First-principles data

With rev-vdW-DF2, we obtain for Ge2Y2Te5 (space group P-3m1, No. 164) (-0.5% uniaxial strain along [1-100]) a mean transverse strain of 0.113 %. With GGA-PBEsol, we obtain for gamma-H2CdO2 (-2% uniaxial strain along [100]) a mean transverse strain of 0.751 %. With r²SCAN, we obtain for Ti2Ru4PtAl3 (space group R3m, No. 160) (-1.5% uniaxial strain along [0001]) a mean transverse strain of 0.424 %. With GGA-PBE, we obtain for Sc2TaBiN4 (space group P-6m2) (+3% uniaxial strain along [1-100]) a mean transverse strain of -0.705 %. Calculations on tetragonal CaTiO3 (space group I4/mcm) (-2% uniaxial strain along [110]) with r²SCAN yield a mean transverse strain of 0.400 %. Calculations on NbWIr6 (space group P-6m2, No. 187) (+2% uniaxial strain along [0001]) with GGA-PBEsol yield a mean transverse strain of -0.439 %. Calculations on Se (space group P3_121, No. 152) (+2% uniaxial strain along [0001]) with PBE+D3(BJ) yield a mean transverse strain of -1.114 %. Calculations on Ti2MoCN2 (space group P-3m1) (+2.4% uniaxial strain along [1-100]) with r²SCAN yield a mean transverse strain of -0.599 %. Calculations on Sc2GaAlO6 (space group P-6m2) (+0.8% uniaxial strain along [0001]) with GGA-PBEsol yield a mean transverse strain of -0.233 %. With GGA-PBEsol, we obtain for GeHfO4 (space group P2_1/m, No. 11) (+1.5% uniaxial strain along [100]) (remark: doubtful: the cell may not be fully relaxed) a mean transverse strain of 0.077 %. Calculations on Ti5NbC3N3 (space group P3m1, No. 156) (-1% uniaxial strain along [1-100]) with GGA-PBE yield a mean transverse strain of 0.223 %. Calculations on Mn3Co3Pt2 (space group P-4m2, No. 115) (+0.5% uniaxial strain along [001]) with GGA-PBE yield a mean transverse strain of -0.166 %. Calculations on hexagonal BaTiO3 (space group P63/mmc) (-1% uniaxial strain along [0001]) with GGA-PBE yield a mean transverse strain of 0.228 %. Calculations on dolomite-type BaB2TiO6 (space group R-3) (+2% uniaxial strain along [0001]) with GGA-PBEsol yield a mean transverse strain of -0.403 %. With GGA-PBE, we obtain for TaNb3Co8 (space group R3m, No. 160) (-0.8% uniaxial strain along [0001]) a mean transverse strain of 0.207 %. With GGA-PBE, we obtain for beta-NiZn (space group Pm-3m, No. 221) (-1.2% uniaxial strain along [001]) (remark: doubtful) a mean transverse strain of 0.662 %. Calculations on AlInGa2As4 (space group P-4m2, No. 115) (-1.5% uniaxial strain along [110]) with GGA-PBEsol yield a mean transverse strain of 0.511 %. Calculations on InGa2N3 (space group P3m1) (-2.4% uniaxial strain along [1-100]) with GGA-PBEsol yield a mean transverse strain of 0.675 %. With GGA-PBEsol, we obtain for rutile GeO2 (space group P4_2/mnm, No. 136) (-2.4% uniaxial strain along [001]) a mean transverse strain of 0.885 %. Calculations on CdHgSeTe (space group P3m1, No. 156) (-0.5% uniaxial strain along [0001]) with GGA-PBEsol yield a mean transverse strain of 0.150 %. Calculations on Ta2NbN3 (space group P-6m2) (+0.8% uniaxial strain along [1-100]) with GGA-PBE yield a mean transverse strain of -0.170 %. With DFT-LDA, we obtain for PtZnAl4 (space group I422) (+0.8% uniaxial strain along [001]) a mean transverse strain of -0.232 %. With GGA-PBE, we obtain for Al2O3 (space group R3m, No. 160) (+0.75% uniaxial strain along [11-20]) a mean transverse strain of -0.249 %. Calculations on Ta3MoO6 (space group R3, No. 146) (+1% uniaxial strain along [0001]) with GGA-PBEsol yield a mean transverse strain of -0.370 %. With GGA-PBE, we obtain for TiCoSi (space group P-62m, No. 189) (-2% uniaxial strain along [1-100]) a mean transverse strain of 0.581 %. Calculations on Cd2ZnTe3 (space group I-4m2, No. 119) (-1% uniaxial strain along [001]) with GGA-PBEsol yield a mean transverse strain of 0.399 %. Calculations on YCu4Al8 (space group I4/mmm, No. 139) (-3% uniaxial strain along [110]) with GGA-PBE yield a mean transverse strain of 0.761 %. With PBE+D3(BJ), we obtain for SnPtS4 (space group P3m1, No. 156) (-2.4% uniaxial strain along [11-20]) a mean transverse strain of 0.770 %. Calculations on BaMn2Sb2 (space group I4/mmm) (-2.4% uniaxial strain along [110]) with GGA-PBEsol (remark: not the ground state) yield a mean transverse strain of 1.045 %. Calculations on TiSi2C3 (space group P3m1, No. 156) (+2% uniaxial strain along [0001]) with GGA-PBE yield a mean transverse strain of -0.345 %. Calculations on Mn6Ga2CN (space group P4/mmm, No. 123) (-0.75% uniaxial strain along [001]) with GGA-PBE yield a mean transverse strain of 0.145 %. Calculations on SrHfZn2 (space group P4/mmm, No. 123) (-2% uniaxial strain along [001]) with GGA-PBE yield a mean transverse strain of 0.767 %.